Ta(HBr)NBr4* on the N-terminated ε-TaN(10-11) surface / rev-vdW-DF2 / shortest adsorbate-surface Ta-Ta bond length: 3.40 Å / shortest Br-Ta distance (adsorbate Br, surface Ta): 2.75 Å / shortest N-Ta distance (adsorbate N, surface Ta): 2.09 Å / longest Ta-Br bond length in the adsorbate: 3.14 Å / Br–H bond distance in the adsorbate: 1.45 Å / Ta–N bond distance in the adsorbate: 1.81 Å